Compound & Case & Theory & Remark & Kinetic energy of the SiF2(OH) along the normal (at 131.8 fs) [eV] & Kinetic energy of the SiF2(OH) along the normal (at 200.8 fs) [eV] & Kinetic energy of the SiF2(OH) along the normal (at 271.3 fs) [eV] & Kinetic energy of the SiF2(OH) along the normal (at 343.3 fs) [eV] & Kinetic energy of the SiF2(OH) along the normal (at 418.3 fs) [eV] & Kinetic energy of the SiF2(OH) along the normal (at 494.8 fs) [eV] \\
\hline
reconstructed amorphous SiO$_2$ with OH, plus 4.1 HF per nm² & recoil ejection of SiF2(OH) from the surface, kick along the outward normal to the group SiF2(OH) as a whole, which has 1 Si-O bond to the surface and whose Si lies 2.76 Å below the highest atom, 1.45 nm² cell at 0 K, one trajectory after a recoil of 15.33 eV & r2SCAN molecular dynamics & a learned potential made the glass & 0.26 & 0.21 & 0.21 & 0.20 & 0.18 & 0.17 \\